First-principles data

A pair made of a substitutional F impurity at the O site and a H interstitial defect in hafnium zirconate (HfZrO4) (Pc, no. 7) (polar orthorhombic phase, Hf and Zr in alternate (001) planes, charge +1, spin 1/2, on the O site with 1 Hf and 2 Zr at a mean 2.11 Å, about C1 symmetry, nucleus: Zr with 6 O at 2.10 to 2.40 Å and 1 F at 2.20 Å, with the most spin) was studied in HSE (remark: hardly checked against measurements for such a metal; this charge is never the stable one; much of the isotropic part may be the PAW potential's error; the isotropic part is numerically unsure by about 3 MHz; the orbital term is left out, and may be large; the isotropic part lacks core polarization), where its A(⁹¹Zr) principal value (smallest in magnitude) equals 55.5 MHz, its intermediate-magnitude principal value of the ⁹¹Zr hyperfine tensor equals 83.8 MHz and its ⁹¹Zr principal hyperfine coupling constant of largest magnitude equals 106 MHz. scission of surface-bound CHCH(O)CHCHC into surface-bound CCHCHCHO and CH on W(110) was studied in rev-vdW-DF2 (remark: not checked against measurements), where its ΔE_rxn (species adsorbed separately) equals -0.99 eV. A Ga atom (in C6H19GaN3; bonded to 3 N, and to O of the surface) of reacted Ga(NMe2)3 (turned into C6H19GaN3 (with H from the slab, on O)) on (101)-oriented α-cristobalite SiO2 with a single-silanol surface concentration of 4.9 × 10¹⁴ cm⁻² (0.61 nm⁻² coverage) was studied in r2SCAN ΔSCF on r2SCAN+rVV10 geometries (remark: not checked against measurements; other products may be lower), where its core-level Ga 2p3/2 binding-energy shift (relative to Ga bonded to 3 N in gaseous Ga(NMe2)3) equals 0.55 eV, its initial-state part of the Ga 2p3/2 shift (relative to Ga bonded to 3 N in gaseous Ga(NMe2)3) equals 0.93 eV and its final-state (screening) part of the Ga 2p3/2 shift (relative to Ga bonded to 3 N in gaseous Ga(NMe2)3) equals -0.38 eV. Within PBEsol + non-self-consistent spin-orbit coupling on rescaled r2SCAN geometries, a suspended (111)-oriented film, 0.77 nm in thickness, of rhodium aluminide (RhAl) (Pm-3m, no. 221) (9 atomic layers thick, Al-terminated top and bottom, current in the [10-1] direction at 300 K) (remark: not checked against measurements) is found to have a width-normalised ballistic conductance for a chemical potential shift of -0.2 eV of 6.03 G₀/nm, a width-normalised ballistic conductance for a chemical potential shift of -0.1 eV of 5.42 G₀/nm, a width-normalised ballistic conductance for a chemical potential shift of +0.1 eV of 5.78 G₀/nm and a width-normalised ballistic conductance for a chemical potential shift of +0.2 eV of 6.16 G₀/nm.